First-principles data

180° ferroelectric domain wall lying in the (10-10) plane of wurtzite CuBr, the zigzag inversion boundary IDB*
functional: r2SCAN+rVV10
remark: not checked against measurements; the functionals may have ended in unlike forms of the wall; a lower form on the path isn't counted
EDW: -34.2 mJ/m²